Simulation summary

Zn2FeCr3O8 (R-3m) / r²SCAN+U / computed minimum direct band gap 2.22 eV
ordered Mg0.2Zn0.8Te (I-4) / HSE06 / computed minimum direct band gap 2.49 eV
LiFeCl4 (P21/c) / r²SCAN+U+rVV10 / computed minimum direct band gap 2.67 eV
Ce2O2Se (P-3m1) / r2SCAN / computed minimum direct band gap 0.52 eV
LiGaPo2 (I-42d) / HSE06 / computed minimum direct band gap 1.39 eV / computed band gap with SOC 0.51 eV
Sr2MgTeO6 (C2/m) / HSE06 / computed minimum direct band gap 4.58 eV
PrO(NO3) (Pcca) / HSE06 (remark: 4f levels left out) / computed minimum direct band gap 4.53 eV
ZnZrNb2O8 (C2/c) / HSEsol / computed minimum direct band gap 5.03 eV / computed band gap with SOC 4.96 eV / ρ 5.98 g/cc / ΔE vs. competing phases 5 meV per atom